With DFT (r2SCAN), we obtain for MnNiAl4 (space group P1) a net moment of 0.00 μB per atom.
Calculations on Li5SiSb4 (space group P4/m) with DFT (r2SCAN) yield a net moment of 0.00 μB per atom.
Calculations on GdIr3O6 (space group C2/m) with DFT (r2SCAN) (remark: the magnetic order is undecided) yield a net moment of 0.70 μB per atom.
Calculations on TlCaF3 (space group R3c) with DFT (r2SCAN) yield a net moment of 0.00 μB per atom.
With DFT (r2SCAN), we obtain for Ti5Be2B8 (space group Cmmm) a net moment of 0.00 μB per atom.
With r²SCAN+rVV10, we obtain for GeSiS3 (space group P21/c) a net moment of 0.00 μB per atom.
Calculations on BaGa4Te7 (space group Pmn21) with r²SCAN+rVV10 yield a net moment of 0.00 μB per atom.
Calculations on AgCu2TaTe4 (space group P-42m) with DFT (r2SCAN) yield a net moment of 0.00 μB per atom.
With DFT (r2SCAN), we obtain for TmAgTe2 (space group P-421m) (remark: 4f moments left out) a net moment of 0.00 μB per atom.
With DFT-LDA, we obtain for SrGaSn (space group P63mc) a net moment of 0.00 μB per atom.
Calculations on CaThNb2O8 (space group I-4) with DFT (r2SCAN) yield a net moment of 0.00 μB per atom.
Calculations on BaY2S4 (space group Pnma) with HSEsol yield a net moment of 0.00 μB per atom.
Calculations on TaNbN3 (space group R-3) with DFT (r2SCAN) yield a net moment of 0.00 μB per atom.
With DFT (r2SCAN), we obtain for ScGeTaN4 (space group P41) a net moment of 0.00 μB per atom.
Calculations on GaSn2VO6 (space group R3) with DFT (r2SCAN) (remark: the magnetic order is undecided) yield a net moment of 0.20 μB per atom.
Calculations on HfNb5Mo4 (space group R-3m) with DFT (r2SCAN) yield a net moment of 0.00 μB per atom.
Calculations on LiRuPdSb (space group P4/nmm) with DFT (r2SCAN) yield a net moment of 0.00 μB per atom.
Calculations on GeSb2Te4 (GST124) (space group Pnma) with DFT (r2SCAN) yield a net moment of 0.00 μB per atom.
Calculations on RuSb2S (space group P21/c) with DFT (r2SCAN) yield a net moment of 0.00 μB per atom.
With DFT (r2SCAN), we obtain for ZnSc5N6 (space group R3m) (remark: the magnetic order is undecided) a net moment of 0.06 μB per atom.
Calculations on Y4N3 (space group R-3m) with DFT (r2SCAN) yield a net moment of 0.00 μB per atom.
Calculations on InGaO3 (space group R3c) with DFT (r2SCAN) yield a net moment of 0.00 μB per atom.
With r²SCAN+U, we obtain for Au4WO5 (space group I-4) a net moment of 0.00 μB per atom.
Calculations on NaCl-type protactinium monocarbide with DFT (r2SCAN) yield a net moment of 0.00 μB per atom.
With DFT (r2SCAN), we obtain for Zr7B10S2 (space group P-3m1) a net moment of 0.00 μB per atom.
Calculations on LiBa2InTe3 (space group P3m1) with r²SCAN+rVV10 yield a net moment of 0.00 μB per atom.
Calculations on AcZrNbO6 (space group P-31c) with PBE0 yield a net moment of 0.00 μB per atom.
Calculations on PbSn2Po2Te (space group I4/mmm) with r²SCAN+rVV10 yield a net moment of 0.00 μB per atom.
With hybrid DFT (HSE06), we obtain for DyBiO2Cl2 (space group P4mm) (remark: 4f moments left out) a net moment of 0.00 μB per atom.
Calculations on Ga2GeSi2As2Se2 (space group P21) with r²SCANh yield a net moment of 0.00 μB per atom.
Calculations on AgInAlOF5 (space group Imma) with r²SCAN+rVV10 yield a net moment of 0.00 μB per atom.
With hybrid DFT (HSE06), we obtain for LaSbSiO6 (space group P-6c2) a net moment of 0.00 μB per atom.